Simulation summary

| formula | case | method | remark | silicon partial atomic charge (IAO scheme, ground state) [e] |
|---|---|---|---|---|
| lanthanum-doped HfO$_{2}$/SiO$_{2}$ on (001) silicon | Si atom (bonded to 3 Si at 2.35 to 2.40 Å; 0.0 Å from the defect's centre; 0.4 Å into the Si from the Si/SiO2 interface at the channel's upper face) at a Si dangling bond (backed by three Si) (charge -1; 0.4 Å into the Si from the Si/SiO2 interface at the channel's upper face) in a stack | HSE06 | one small model of the interface | -0.32 |